a-SiO₂ with a surface OH coverage of 4.1 per nm², reaction O-H* + Mo(NMe2)4 → O-Mo(NMe2)3* + HNMe2 (Mo(NMe2)4 = tetrakis(dimethylamido)molybdenum) at a full inhibitor layer of (dimethylamino)trimethylsilane (bound by SiMe3(NMe2) + H* → SiC3H9* + C2H7N; 2.8 per nm²), slab cell with a surface area of 1.45 nm² by HSE06-D3(BJ)//r²SCAN+rVV10 (remark: not checked against measurements; one patch of a glass that a learned potential made; the slab has a lower form) => energy of the adsorbed products relative to the separated reactants 1.37 eV, reaction energy from the separated reactants to the separated products 0.76 eV
the reaction Al(N(CH3)2)* → Al* + N(CH3)2* on Mo(321) by rev-vdW-DF2 (remark: this method puts whole depositions too far uphill) => energy of reaction with all species adsorbed separately -0.47 eV
Ru(PF₂)₂(PF₃)₂* → Ru(PF₂)₂(PF₃)* + PF₃* on Ru(0001) by r²SCAN+rVV10//rev-vdW-DF2 (remark: this method puts whole depositions too far uphill; a ligand is bound by another atom than usual) => energy of reaction with all species adsorbed separately -0.48 eV